Calculated properties

| formula | space group | functional | incompressibility [GPa] |
|---|---|---|---|
| GaZr₃Se | Cmcm | GGA-PBEsol | 118 |
| ordered AuInTe₀.₂₅Se₁.₇₅ | Pm | MACE-MPA-0+D3(BJ) (machine-learned potential) | 27 |
| PtCaSi | P2₁3 | r²SCAN | 92 |
| Ca₂GeTe₃ | Immm | GGA-PBEsol | 44 |
| V₂OF₄ | C2/c | PET-OMat-S (machine-learned potential) | 64 |
| AlIr₂Mo | P4/mmm | PET-OMAD-S (machine-learned potential) | 269 |
| MgCs₂Si | Cmcm | BEEF-vdW | 11 |
| In₅Zn₂Hf₄ | P2/m | PET-OMat-S (machine-learned potential) | 91 |